Calculated properties

We ran LDA on CoPt3Si8 (Pm-3m) and found that its volume is 14.7 Å³/atom.
We ran BEEF-vdW on Hg2GeSiAs4 (I-42m) and found that its density of states within about 0.2 eV of the Fermi level is 0.299 states/eV per atom.
When ZrWNb2N4 (P3m1) is calculated with TPSS, the density of states within about 0.2 eV of the Fermi level is 0.410 states/eV per atom.
When IrAgCuAl (F-43m) (on the lattice of IrPdCuAl) is calculated with HSE06, the computed band gap is 0.00 eV.
We ran HSE06 on ordered Ge0.25Si0.75 (P-4m2) (+0.75% biaxial strain in the (001) plane) and found that its computed band gap is 0.96 eV.
We ran PBEsol on palladium monogermanide (PdGe) (P4/nmm) and found that its resistivity times mean free path, ρλ (in the basal plane) is 18.72 10⁻¹⁶ Ω m² and its resistivity times mean free path, ρλ (along c) is 14.61 10⁻¹⁶ Ω m².
When Al2PN (P4/mmm) is calculated with HISS (remark: doubtful: the cell and its end members may not have kept one structure), the energy of mixing from AlN and AlP in the Fm-3m structure is 703.5 meV/atom.
We ran PBEsol on Ag2CuIn (Pmm2) and found that its lattice constant a is 3.156 Å, its lattice constant b is 3.469 Å, its lattice constant c is 6.050 Å, its density is 9.878 g/cm³ and its mean distance to the nearest neighbour is 2.745 Å.